First-principles data

Compound; Space group; Case; Theory; Remark; Result
stannite Ag2CdSnSe4; -; (001) facet, terminated by a half layer of Ag over 2 Se, from the bulk band edges; r²SCAN+rVV10; -; ionization potential 5.20 eV
HgCd2S3; Cc; Hg on Cd's site, site 4a at 0.5 0.08 0.5, in the growth that favours it most; r²SCAN+rVV10 with HSE06 band edges; -; formation energy with Fermi level in mid gap 0.08 eV
BaPtSb; #187; neutral V_{Sb}, Sb-rich; r²SCAN+rVV10; ends as Pt on Sb's site beside a vacancy of Pt; formation energy 2.71 eV
AgNb2Se4S2; C2/m; -; r²SCAN+rVV10; -; calculated layer band gap 0.00 eV
Ca0.25Sr0.75SnO3; #62; chemically disordered alloy; DFT-r2SCAN; -; volume 13.1 Å³/atom
TaCo2B; #14; neutral V_{Co}, site 4e at 0.28 0.56 0.85, Co-rich; DFT-r2SCAN; -; formation energy 2.07 eV
BaHo2PdO5; P4/mbm; (101) surface, ending in Ho over O; DFT-r2SCAN; 4f levels left out; "empty surface states below conduction bottom 1.40 eV; tensile surface stress averaged over directions 0.4 N/m"
C12H8Cl2FeN4; #14; (010) facet, terminated by Cl over Fe, from the bulk band edges; DFT-HSE06; -; ionization potential 6.99 eV
CaRu2As2; #139; (101) facet, terminated by a half layer of Ca over Ru; DFT-r2SCAN; -; work function 3.46 eV
BaMo2(P2O7)2; C2/c; -; r²SCAN+U; -; "energy above hull 0.0 meV/atom; density 4.03 g/cm³"
HgAs2; C2/m; -; r²SCAN+rVV10; -; "layer electron affinity 4.63 eV; layer thickness between outermost nuclei 2.60 Å; layer spacing in the crystal 3.46 Å; shortest contact between layers 3.25 Å"
monoclinic HfO2; P21/c; In on Hf's site next to Mg on Hf's site; DFT-HSE06; "the host may rearrange around In_Hf–Mg_Hf(+2); the host may rearrange around In_Hf–Mg_Hf(+1)"; "transition level above valence band (+2/+1) 0.27 eV; transition level below conduction band (+2/+1) 5.42 eV"